DFT results

compound  space group  theory  MLIP-relaxed volume (no DFT relaxation) [A^3/atom]  MLIP formation energy (MLIP-relaxed structure, no DFT relaxation) [eV per atom]  ML-potential decomposition energy (negative if stable, structure relaxed by the potential and not by DFT) [meV/atom]
ZrHgS$_3$  P2$_1$/m  a learned potential, on a structure that the potential relaxed and DFT didn't  23.85  -1.039  107
Ga$_2$Pt$_2$Ge$_2$S$_5$  Cmc2$_1$  a learned potential, on a structure that the potential relaxed and DFT didn't  18.07  -0.657  105
Cs2Sn2O5  Cm  a learned potential, on a structure that the potential relaxed and DFT didn't  19.46  -1.796  110
La3YH2  P63/mmc  a learned potential, on a structure that the potential relaxed and DFT didn't  24.64  -0.325  65
GaZrHf  P6$_3$/mmc  a learned potential, on a structure that the potential relaxed and DFT didn't  19.55  -0.423  57
Ti$_3$Y$_2$O$_9$  P1  a learned potential, on a structure that the potential relaxed and DFT didn't  11.68  -3.524  70
MoNb$_6$Ge$_3$B$_8$  P3m1  a learned potential, on a structure that the potential relaxed and DFT didn't  11.57  -0.650  34
Bi$_2$CuLa  Cmcm  a learned potential, on a structure that the potential relaxed and DFT didn't  26.29  -0.552  116